one-shot HSE06 on r2SCAN+rVV10 orbitals and geometries run on vacuum-separated HfO2 (111) slab containing 6 cation planes and constructed from the non-centrosymmetric orthorhombic structure (space group Pca2_1), polar axis c, 1 × (OH⁻ on +P face, H⁺ on −P face) per 45 Å² cell, 2 Gd on Hf sites and 1 O vacancy per cell, dopants in the central cation layers (remark: not checked against measurements; the doped film is only metastable) finished: solution energy relative to bixbyite Gd2O3 and monoclinic HfO2 = 0.255 eV per Gd